Simulation summary

We ran DFT (r2SCAN) on HgPb3Se2Te2 (R3m) and found that its computed minimum direct band gap is 1.073 eV.
We ran DD-r²SCANH on Cu₂MgSiSe₄ (Pmn2₁) and found that its computed minimum direct band gap is 2.179 eV.
We ran hybrid DFT (HSE06) on Al₂GaIn₂P₅ (I4̄m2) and found that its computed minimum direct band gap is 2.213 eV and its hole conductivity effective mass (directional harmonic mean) is 0.276 mₑ.
When H5NCl2 (Imm2) (+3.6% shear strain between [010] and [001]) is calculated with HSE06+D3, the computed minimum direct band gap is 6.833 eV, the elastic strain energy is 0.138 meV atom⁻¹ and the shear stress is 0.087 GPa.